1. organosilicate glass (SiCOH) with one methyl group to three Si (modelled as Si30C10O55H30), reaction Si-CH3 + NH3 → Si-NH2 + CH4 of one molecule with one Si-CH3 bond, at one 1.83 Å bond picked for a low transition state, with the attacked Si bonded to 3 O and 1 C, and the leaving C to 3 H and 1 Si at angles of 110°, 111° and 112° to the bond, in the product: r2SCAN+rVV10 (remark: the glass is a bond-switching model) Si–N distance (attacked atom to the molecule's N) 1.68 Å
2. hydrogenated amorphous silicon carbide (SiC:H) with 42% H (modelled as Si40C44H60), reaction Si-CH3 + NH3 → Si-NH2 + CH4 of one molecule with one Si-CH3 bond, at one 1.87 Å bond picked for a low transition state, with the attacked Si bonded to 1 H and 3 C, and the leaving C to 3 H and 1 Si at angles of 107°, 112° and 114° to the bond, in the product: r2SCAN+rVV10 (remark: the glass is a bond-switching model) Si–N distance (attacked atom to the molecule's N) 1.73 Å
3. amorphous silicon oxyfluoride (SiOF) whose F atomic fraction is 7% (represented by Si36F8O68), reaction Si-F + NH3 → Si-NH2 + HF of one molecule with one Si-F bond, at one 1.58 Å bond picked as typical, with the attacked Si bonded to F at 1.58, O at 1.61, O at 1.61 and O at 1.61 Å, and the leaving F to 1 Si, in the product: r2SCAN+rVV10 (remark: the glass is a bond-switching model) Si–N distance (attacked atom to the molecule's N) 1.68 Å
4. amorphous hydrogenated silicon carbonitride (a-SiCN:H) containing 39 at.% hydrogen (Si36N22C28H54 model), reaction Si-CH3 + NH3 → Si-NH2 + CH4 of one molecule with one Si-CH3 bond, at one 1.87 Å bond picked for a low transition state, with the attacked Si bonded to 2 N and 2 C, and the leaving C to 3 H and 1 Si at angles of 109°, 110° and 114° to the bond, in the product: r2SCAN+rVV10 (remark: the glass is a bond-switching model) Si–N distance (attacked atom to the molecule's N) 1.74 Å